Crystal  Symmetry  Case  Functional  Average C–Mo bond length over 3 bonds to the defect C [Å]
molybdenite (moly disulfide)  P6$_{3}$/mmc  sulfur-site chlorine neighboring sulfur-site carbon, 2H stacking, experimental cell dimensions, defect charge 0, trigonal C3v configuration  GGA-PBEsol  2.012